Computed values

With DFT-r2SCAN, we obtain for AuLaZn4 in Cmcm a states at Fermi level with spin-orbit coupling of 0.54 per eV per atom.
With DFT-r2SCAN, we obtain for AgIr4La8 in C2/m a states at Fermi level with spin-orbit coupling of 0.72 per eV per atom.